{"formula": "Sc₆Ge₂PTe₃", "sg": "No. 12", "xc": "r²SCAN", "shortest distance between two atoms [Å]": 2.686}
{"formula": "BaPt₂Sb₂", "sg": "No. 12", "xc": "r²SCAN", "shortest distance between two atoms [Å]": 2.708}
{"formula": "Sr₂In₃Bi₂", "sg": "No. 12", "xc": "r²SCAN", "shortest distance between two atoms [Å]": 2.918}
{"formula": "NiPS", "sg": "P21/c", "xc": "r²SCAN", "shortest distance between two atoms [Å]": 2.144}
{"formula": "PtCu₃Zn", "sg": "No. 12", "xc": "r²SCAN", "shortest distance between two atoms [Å]": 2.514}
{"formula": "Ni₈Cu₃", "sg": "No. 12", "xc": "PBEsol", "shortest distance between two atoms [Å]": 2.425}
{"formula": "Al₃PAs₂", "sg": "No. 5", "xc": "HSE06", "shortest distance between two atoms [Å]": 2.386}
{"formula": "Pb₂Ti₃O₈", "sg": "No. 12", "xc": "HSE06", "shortest distance between two atoms [Å]": 1.926}
{"formula": "Ba₄PbAt₄", "sg": "No. 12", "xc": "HSE06", "shortest distance between two atoms [Å]": 3.386}
{"formula": "CaZnAs", "sg": "No. 12", "xc": "HSE06", "shortest distance between two atoms [Å]": 2.581}
{"formula": "Ti₂TaMo₆", "sg": "No. 12", "xc": "r²SCAN", "shortest distance between two atoms [Å]": 2.673}
{"formula": "CuIn2Sn2", "sg": "C2/c", "xc": "PBEsol", "shortest distance between two atoms [Å]": 2.692}
{"formula": "RbKSe₅", "sg": "No. 8", "xc": "HSE06", "shortest distance between two atoms [Å]": 2.351}
{"formula": "In₃Ga₂PAs₄", "sg": "No. 8", "xc": "HSE06", "shortest distance between two atoms [Å]": 2.378}
{"formula": "CsVSe2", "sg": "C2/c", "xc": "r²SCAN", "shortest distance between two atoms [Å]": 2.396}
{"formula": "BaPdO3", "sg": "C2/m", "xc": "HSE06", "shortest distance between two atoms [Å]": 1.988}
{"formula": "CaAuInGa", "sg": "C2/m", "xc": "PBEsol", "shortest distance between two atoms [Å]": 2.667}
{"formula": "Ca₂NbN₃", "sg": "No. 15", "xc": "HSE06", "shortest distance between two atoms [Å]": 1.912}
{"formula": "ScBi₂AlO₆", "sg": "No. 14", "xc": "PBEsol", "shortest distance between two atoms [Å]": 1.924}
{"formula": "Ba2Cu2O3", "sg": "C2/m", "xc": "HSE06", "shortest distance between two atoms [Å]": 1.773}
{"formula": "Sm₂OS₂", "sg": "No. 14", "xc": "PBEsol", "shortest distance between two atoms [Å]": 2.261}
{"formula": "In₆P₂As₃Sb", "sg": "No. 10", "xc": "PBEsol", "shortest distance between two atoms [Å]": 2.743}
{"formula": "RaS2", "sg": "C2/c", "xc": "PBEsol", "shortest distance between two atoms [Å]": 2.121}
{"formula": "RuPSe", "sg": "No. 14", "xc": "r²SCAN", "shortest distance between two atoms [Å]": 2.392}
{"formula": "La₂NiAu₂", "sg": "No. 12", "xc": "r²SCAN", "shortest distance between two atoms [Å]": 2.588}
{"formula": "SrZnSn₂", "sg": "No. 11", "xc": "r²SCAN", "shortest distance between two atoms [Å]": 2.629}
{"formula": "Pd2GeSi", "sg": "P21", "xc": "PBEsol", "shortest distance between two atoms [Å]": 2.426}
{"formula": "MgCd₃S₂Te₂", "sg": "No. 8", "xc": "HSE06", "shortest distance between two atoms [Å]": 2.451}
{"formula": "Mn₃Sn₂", "sg": "No. 166", "case": "(10-11) slab, 17.8 Å thick film", "xc": "PBEsol", "remark": "not the ground state; doubtful: the cells may be in different spin or electronic states, so their differences needn't come from the stated change", "shortest distance between two atoms [Å]": 2.242}
{"formula": "PbSnSTe", "sg": "No. 11", "xc": "HSE06", "shortest distance between two atoms [Å]": 2.709}
{"formula": "Ag₅Sn", "sg": "No. 12", "xc": "r²SCAN", "shortest distance between two atoms [Å]": 2.938}
{"formula": "PdTe₅", "sg": "No. 10", "xc": "r²SCAN", "shortest distance between two atoms [Å]": 2.712}